- trigonal Cd2HgF6 in P-3m1: PBEsol conduction-band effective mass 0.37 m₀
- trigonal Ge2Al2Te5 in P-3m1: RPBE (remark: doubtful) density of states within about 0.2 eV of the Fermi energy 0.129 states/eV per atom
- cubic AgPO3 in Fd-3m: PBE ρ 6.191 g/cm³, mean nearest-neighbour distance 1.876 Å, unit cell dimension a 9.290 Å, mean P-site bond distance (CN = 6) 1.752 Å
- monoclinic Pd3NiGe2Si2 in Pm: TPSS formation enthalpy -0.44 eV/atom
- orthorhombic ordered PdIn0.5Al1.5 in Fmm2, under biaxial strain of +2% in the (100) plane, other dimensions fixed: PBEsol (remark: doubtful) strain energy 9.428 meV/atom
- orthorhombic ordered Al1.5Ga1.5N2As in Amm2, under 10 GPa: r2SCAN theoretical energy gap 0.00 eV
- cubic MgIr2O4 in Fd-3m, +1% (001) biaxial strain: PBEsol (remark: without LO-TO splitting) ω_max(Γ) 563 cm-1
- tetragonal Re3MoO12 in P4/mmm: optB88-vdW density of states within about 0.4 eV of the Fermi energy 0.196 states/eV per atom